intermetallic Ti2Au4Cd3 [P-3m1, No. 164] by DFT (PBEsol) → density of states within about 0.2 eV of the Fermi level 0.646 states/eV per atom, shear modulus (Hill average) 30.50 GPa, Young's modulus (Hill average) 84.85 GPa, elastic constant C11 211.4 GPa, elastic constant C12 110.4 GPa, elastic constant C13 81.76 GPa
rhenium cobalt silicide ReCoSi [P-62m, No. 189] by DFT (PBEsol) → density of states within about 0.2 eV of the Fermi level 0.861 states/eV per atom
titanium niobium carbide Ti3Nb3C4 [P3m1, No. 156], in the unit cell of Ti3Cr3C4 by DFT (PBEsol) → mean distance to the nearest neighbour 2.038 Å, mean distance from the Nb site to its first shell of neighbours 2.129 Å
intermetallic La2Cu3ZnSn4 [P-4m2, No. 115], under biaxial strain of -0.75% in the (001) plane by r2SCAN meta-GGA → lattice constant a 4.474 Å, lattice constant c 10.84 Å, density 7.717 g/cm³, mean distance to the nearest neighbour 2.756 Å, shortest distance from Cu to its first shell of neighbours 2.536 Å, longest distance from Cu to its first shell of neighbours 2.667 Å